| compound | space group | system | method | remark | result |
|---|---|---|---|---|---|
| NaK2H2F | Cm, monoclinic | - | GGA-PBEsol | - | effective mass of electrons 0.60 m_0 |
| ZnIrCu2 | P4/mmm, tetragonal | - | GGA-PBEsol | - | B_0 204 GPa |
| PdAu2Zn | P4mm | - | GGA-PBEsol | - | θ_D^el 202.4 K |
| Nb2RuNi | P4/mmm | on the lattice of W2RuNi | HSE06 | - | lowest optical phonon frequency at Γ (imaginary shown as negative) 106.7 cm-1 |
| CoFeCaP2 | I-4m2, tetragonal | - | r²SCAN | doubtful: it relaxed to a cell whose proportions differ from the given one's by over 8% | formation energy from the elements -0.8 eV/atom |
| SnPb3S3Se | R3m, rhombohedral | - | PET-OMAD-S (machine-learned potential) | - | B_0 53 GPa |
| Ga3AlAs4 | P3m1 | - | GGA-PBEsol | - | lowest optical phonon frequency at Γ (imaginary shown as negative) 47.99 cm-1 |
| InLi2BS4 | I-4, tetragonal | - | GGA-PBEsol | - | effective mass of electrons 0.41 m_0 |
| InMgCa | P4/nmm, tetragonal | - | r²SCAN | - | lowest optical phonon frequency at Γ (imaginary shown as negative) 73.75 cm-1 |
| ordered CdS0.75Se0.25 | I4/mmm, tetragonal | -1% uniaxial strain along [100] | r2SCAN-L | - | strain energy per atom 1.894 meV/atom; uniaxial stress (tension positive) -1.122 GPa |
| Zn4Mg3Se7 | R3m, rhombohedral | - | HSE06 | - | formation energy from the elements -1.1 eV/atom |
| PbInS3 | P-31m, trigonal | - | HSE06+D3(BJ) | - | calculated direct gap E_g,dir 0.921 eV |